Computed values

crystal  space group  functional  remark  result
KNaCdSnS4  I-4  LDA  -  hole mass (harmonic mean over directions) 0.786 m_e
Cu1 Mg1 Na1 Se2  P2/c, #13  r2SCAN  doubtful  hole mass (harmonic mean over directions) 0.957 m_e
Ba2 Ca1 Se3  P-3m1, #164  LMBJ  -  hole mass (harmonic mean over directions) 0.654 m_e
Al1 B2 N2 P1  I-4m2, #119  HLE16  -  hole mass (harmonic mean over directions) 0.452 m_e
Br6 Sr1 Ti1  R-3m, #166  r2SCAN  -  hole mass (harmonic mean over directions) 3.187 m_e
Cs1 I5 In2 K2  C2/m, #12  N12  -  hole mass (harmonic mean over directions) 1.827 m_e; energy of mixing from Cs3In2I5 and K3In2I5 in the C2/m structure 3.737 meV/atom
Cd3 Ge2 Mg1 O8  R-3m, #166  TASK  -  hole mass (harmonic mean over directions) 1.207 m_e
Ba2 O8 Sr1 V2  R-3m, #166  r²SCAN+D3(BJ)  -  hole mass (harmonic mean over directions) 2.571 m_e
Sn3Ge2S10  P-3m1  r²SCAN+rVV10  -  hole mass (harmonic mean over directions) 2.144 m_e; shear modulus (Hill average) 23.11 GPa; Young's modulus (Hill average) 57.45 GPa; elastic constant C11 140.8 GPa; elastic constant C12 42.32 GPa
Hf1 O7 Si2 V1  C2, #5  PBEsol  doubtful  hole mass (harmonic mean over directions) 7.199 m_e
H2 I1 Na1 S1  Pmma, #51  r2SCAN  -  hole mass (harmonic mean over directions) 1.171 m_e
Au1 I1 Rb2  R-3m, #166  r2SCAN  doubtful  hole mass (harmonic mean over directions) 4.436 m_e
Nb1 Rb1 Se4 Tl2  I-42m, #121  LDA  -  hole mass (harmonic mean over directions) 0.552 m_e
Al3 Ga3 P4 Sb2  Pmm2, #25  AM05  -  hole mass (harmonic mean over directions) 0.272 m_e
Cd3 S3 Te1 Zn1  R3m, #160  r2SCAN  -  hole mass (harmonic mean over directions) 0.328 m_e
Bi2 Cs1 K1 O4  C2, #5  TASK  -  hole mass (harmonic mean over directions) 2.095 m_e
I4 K2 Pb1  C2/m, #12  PBEsol  -  hole mass (harmonic mean over directions) 0.907 m_e; shear modulus (Hill average) 6.32 GPa; Young's modulus (Hill average) 16.06 GPa; Poisson's ratio (Hill average) 0.270; longitudinal speed of sound in a polycrystal 2.127 km/s
Ge1 N2 Sr1  I-42d, #122  GLLB-SC  -  hole mass (harmonic mean over directions) 1.542 m_e
Li1 Lu2 O6 Ta1  P21/c, #14  PBEsol  doubtful  hole mass (harmonic mean over directions) 2.762 m_e
LaPtI  P-3m1  rVV10  -  hole mass (harmonic mean over directions) 0.537 m_e; shear modulus (Hill average) 11.38 GPa; Young's modulus (Hill average) 30.61 GPa; elastic constant C11 56.47 GPa; elastic constant C12 29.42 GPa
Be2 Li1 Na1 P2  P-3m1, #164  PBEsol  -  hole mass (harmonic mean over directions) 0.448 m_e; shear modulus (Hill average) 42.98 GPa; Young's modulus (Hill average) 102.4 GPa; elastic constant C11 198.8 GPa; elastic constant C12 45.56 GPa
Li2BrClF8  P-4  TASK  doubtful  hole mass (harmonic mean over directions) 6.112 m_e
Rb3Ag3Sb2  R-3m  r2SCAN  -  hole mass (harmonic mean over directions) 0.704 m_e
H2 Hf1 Te1  R3m, #160  mBEEF  -  hole mass (harmonic mean over directions) 0.282 m_e
scandium vanadate (ScVO4)  Cmcm, #63  PBEsol+U  doubtful  hole mass (harmonic mean over directions) 1.934 m_e
Sr2AuAs  R-3m  r2SCAN  -  hole mass (harmonic mean over directions) 0.456 m_e; energy relative to the Fm-3m structure 39.36 meV/atom
lithium thioindate (LiInS2)  I4/mcm, #140  TASK  -  hole mass (harmonic mean over directions) 0.765 m_e
LaSc2H3At6  Cm  r2SCAN  -  hole mass (harmonic mean over directions) 1.012 m_e
Cd1 Li1 O2 Rb1  P3m1, #156  PBEsol  -  hole mass (harmonic mean over directions) 0.925 m_e; shear modulus (Hill average) 30.31 GPa; Young's modulus (Hill average) 78.18 GPa; elastic constant C11 93.01 GPa; elastic constant C12 36.80 GPa
As4 Ca3 P2 Sr3  P-62m, #189  r²SCAN+rVV10  -  hole mass (harmonic mean over directions) 0.531 m_e; energy of mixing from Ca3As2P and Sr3As2P in the P-62m structure 11.58 meV/atom
Al1 F2 O6 Sc1 Se2  Pm, #6  r2SCAN  doubtful  hole mass (harmonic mean over directions) 2.137 m_e
Cd2 Mg1 S2 Se2 Zn1  Pm, #6  r²SCAN+D3(BJ)  -  hole mass (harmonic mean over directions) 0.411 m_e; highest zone-centre vibration of the computed cell 342.2 cm⁻¹; energy of mixing from CdZnSSe and CdMgSSe in the Pm structure -9.973 meV/atom